1. InGe₂Cl₆F (space group P6̄m2, hexagonal): rev-vdW-DF2 calculated bandgap 1.5 eV
2. ReRhPt (space group Imm2, orthorhombic): DFT-r2SCAN calculated bandgap 0.0 eV
3. tetragonal LiLuF₄: DFT-HSE06 calculated bandgap 10.1 eV [measured: band gap 11.0 eV (scheelite)]
4. SnWO₄ (space group I4₁/a, tetragonal): DFT-HSE06 calculated bandgap 3.2 eV [measured: SnWO4 (β, P213): optical gap 2.91 eV (powder, microcubes)]
5. Ag₇CuI₅Br₃ (space group R3m, rhombohedral): r²SCAN+rVV10 calculated bandgap 1.3 eV
6. CdBeGeSe₄ (space group I4̄, tetragonal): DFT-HSE06 calculated bandgap 2.8 eV
7. Tl₂CdO₂ (space group I4/mmm, tetragonal): DFT-HSE06 calculated bandgap 1.1 eV
8. Na₃CaHg₂ (space group P6/mmm, hexagonal): DFT-PBEsol calculated bandgap 0.0 eV
9. AuSiP (space group R3m, rhombohedral): DFT-HSE06 calculated bandgap 1.4 eV
10. Ra2SrI6 (space group I4/mmm): DFT-HSE06 calculated bandgap 4.3 eV
11. PbO (space group P4/nmm, tetragonal): an optimally tuned hybrid with spin-orbit coupling calculated bandgap 2.4 eV [measured: band gap 1.9 eV (litharge (α, tetragonal))]
12. CaNiO₃ (space group R3̄, rhombohedral): DFT-HSE06 calculated bandgap 2.9 eV